Calculated properties

Crystal & Space group & System & Method & Remark & Result \\
\hline
CsLaTiS4 & P21/m & - & HSE & - & calculated band gap 3.21 eV \\
Np5Ge4 & P63/mcm & - & r²SCAN & - & magnetisation 1.20 T; spin polarisation at Fermi level 39 % \\
hexagonal Laves phase WBe2 & - & - & r²SCAN & - & unscreened plasma energy of free electrons 3.46 eV; least unscreened plasma energy over polarisations 3.07 eV; lowest plasmon 23.31 eV; sunlight absorbed by an opaque piece 42 %; daylight through a 10 nm film 17 %; width of hyperbolic range 0.00 eV \\
Y6Se5 & C2/m & - & r2SCAN+rVV10 & - & mean Bader charge (Y) 1.44 e; mean Bader charge (Se) -1.73 e \\
RbIn2TiBr6 & P-1 & - & HSE & - & sizes of the largest moments within atomic spheres (Ti) 0.86 μB \\
Na2BaNp2O7 & I4/mmm & - & r2SCAN+U & - & calculated band gap 1.21 eV \\
Zr6Ir5Pd & P2/m & - & r²SCAN & - & interband ε2 (0.5 eV) 89; interband ε2 (0.75 eV) 57; interband ε2 (1 eV) 35; interband ε2 (1.25 eV) 24; interband ε2 (1.5 eV) 20; interband ε2 (2 eV) 13 \\
Y4Ni3Pd & Pm & - & r²SCAN & - & calculated band gap 0.00 eV \\
ScRh2Ge & I4/mmm & - & r²SCAN & metallic, and in good metals electrons carry most of the heat & bulk over shear modulus 2.41; longitudinal sound speed 5.64 km/s; transverse sound speed 2.92 km/s; mean sound speed 3.27 km/s; Debye temperature 395 K; minimum lattice thermal conductivity 1.1 W/(m K) \\
Ag5Au4Sb & P-1 & 121Sb Mössbauer resonance & r²SCAN & - & isomer shift against InSb (Sb) -2.39 mm/s; quadrupole coupling (Sb) 2.62 mm/s; field gradient Vzz (Sb) 5.98 ×10²¹ V/m²; field gradient's asymmetry (Sb) 1 \\
Tl3La2NdSe6 & C2/m & - & r2SCAN+rVV10 & - & hole mass (normal to the ab plane) 0.23 m_e; hole mass (along a) 0.45 m_e; hole mass (along b) 0.45 m_e \\
K2Po5 & C2/m & - & r2SCAN+rVV10 & - & states at the Fermi level 0.098 per eV per atom \\